Simulation summary

HCOOH adsorbed on Ru(10-15) precovered with 1.8 PhEt per nm², 1.69 nm² cell, PhEt: ethylbenzene / rev-vdW-DF2 (remark: an adsorbed state may be short-lived) / shortest bond from adsorbate O to surface Ru: 2.02 Å / shortest bond from adsorbate C to surface Ru: 2.11 Å / longest O-C bond length within the adsorbate: 1.45 Å / C-H bond length within the adsorbate: 1.10 Å / O-H bond length within the adsorbate: 0.98 Å